1. 4H-carborundum, pair made of substitutional magnesium on the silicon site and a vacancy on the silicon sublattice, 4H polytype, charge +1, spin 3/2, on the quasi-cubic site of Si and the quasi-cubic site of Si, about C1 symmetry, nucleus: C with 3 Si at 1.84 to 1.86 Å, with the most spin, mean of 2 alike: r2SCAN on HSE06 geometries (remark: a state with opposed spins is lower; the ground state is unsure; in a test radical the isotropic part was over 25% off the all-electron value) isotropic ¹³C hyperfine coupling constant 53.1 MHz, dipolar ¹³C hyperfine coupling constant T (A∥ = a_iso + 2T) 21.3 MHz
2. carbon (C) in #227, substitutional copper dopant, charge -2, spin 1/2, about Cs symmetry, nucleus: C with 4 C at 1.53 to 1.55 Å, 3.87 Å from the atom with the most spin, mean of 2 alike: hybrid DFT (HSE06) isotropic ¹³C hyperfine coupling constant 15.5 MHz, dipolar ¹³C hyperfine coupling constant T (A∥ = a_iso + 2T) 1.60 MHz, local spin population from Voronoi analysis 0.012 electrons, s-projected spin magnetization within the atom's PAW sphere 0.002 electrons, l = 1 component of the spin population in the atom's PAW sphere 0.007 electrons
3. quartz (silicon(IV) oxide) in #154, substitutional carbon on the oxygen site, charge 0, spin 1, about C1 symmetry, nucleus: C with 2 Si at 1.79 Å, part of the defect and with the most spin: r2SCAN on HSE06 geometries (remark: in a test radical the isotropic part was over 25% off the all-electron value) isotropic ¹³C hyperfine coupling constant 160 MHz, dipolar ¹³C hyperfine coupling constant T (A∥ = a_iso + 2T) -37.2 MHz
4. wurtzite AlN in P63mc, C on N's site, charge +2, spin 1/2, about Cs symmetry, nucleus: C with 1 N at 1.59 Å and 4 Al at 1.95 to 2.30 Å, part of the defect and with the most spin: r2SCAN on HSE06 geometries (remark: this charge is never the stable one; the ground state is unsure; in a test radical the isotropic part was over 25% off the all-electron value) isotropic ¹³C hyperfine coupling constant 105 MHz, dipolar ¹³C hyperfine coupling constant T (A∥ = a_iso + 2T) 57.7 MHz
5. ordered Hf₀.₅Zr₀.₅O₂ in #7, substitutional carbon on the oxygen site, polar orthorhombic phase, Hf and Zr in alternate (001) planes, charge -1, spin 1/2, on the O site with 2 Hf and 2 Zr at a mean 2.19 Å, about C1 symmetry, nucleus: C with 2 Hf at 2.14 to 2.23 Å and 2 Zr at 2.19 to 2.21 Å, part of the defect and with the most spin: hybrid DFT (HSE06) (remark: this charge is never the stable one) isotropic ¹³C hyperfine coupling constant 28.8 MHz, dipolar ¹³C hyperfine coupling constant T (A∥ = a_iso + 2T) 58.2 MHz, local spin population from Voronoi analysis 0.669 electrons, s-projected spin magnetization within the atom's PAW sphere 0.016 electrons, l = 1 component of the spin population in the atom's PAW sphere 0.338 electrons
6. α-Al2O3 in R-3c, C on Al's site, charge +3, spin 1, about C1 symmetry, nucleus: C with 3 O at 1.29 to 1.30 Å, part of the defect, 2.84 Å from the atom with the most spin: PBEsol on HSE06 geometries isotropic ¹³C hyperfine coupling constant -0.34 MHz, dipolar ¹³C hyperfine coupling constant T (A∥ = a_iso + 2T) 0.39 MHz, local spin population from Voronoi analysis 0.001 electrons
7. β-trisilicon tetranitride, substitutional carbon on the silicon site, charge -1, spin 1/2, about C1 symmetry, nucleus: C with 3 N at 1.44 to 1.46 Å, part of the defect and with the most spin: hybrid DFT (HSE06) (remark: this charge is never the stable one) isotropic ¹³C hyperfine coupling constant 187 MHz, dipolar ¹³C hyperfine coupling constant T (A∥ = a_iso + 2T) 77.6 MHz, local spin population from Voronoi analysis 0.641 electrons, s-projected spin magnetization within the atom's PAW sphere 0.040 electrons, l = 1 component of the spin population in the atom's PAW sphere 0.405 electrons
8. diamond cubic Si in Fd-3m, C on Si's site next to Zn on Si's site, charge -1, spin 1/2, about Cs symmetry, nucleus: C with 3 Si at 1.93 to 1.94 Å and 1 Zn at 2.12 Å, part of the defect, 3.99 Å from the atom with the most spin: hybrid DFT (HSE06) isotropic ¹³C hyperfine coupling constant -3.22 MHz, dipolar ¹³C hyperfine coupling constant T (A∥ = a_iso + 2T) 1.11 MHz, local spin population from Voronoi analysis 0.006 electrons, l = 1 component of the spin population in the atom's PAW sphere 0.003 electrons
9. monoclinic zirconium(IV) oxide in #14, interstitial carbon, charge +1, spin 1/2, about C1 symmetry, nucleus: C with 2 O at 1.40 Å and 2 Zr at 2.34 to 2.39 Å, part of the defect and with the most spin: hybrid DFT (HSE06) (remark: this charge is never the stable one) isotropic ¹³C hyperfine coupling constant 112 MHz, dipolar ¹³C hyperfine coupling constant T (A∥ = a_iso + 2T) 61.4 MHz, local spin population from Voronoi analysis 0.569 electrons, s-projected spin magnetization within the atom's PAW sphere 0.025 electrons, l = 1 component of the spin population in the atom's PAW sphere 0.306 electrons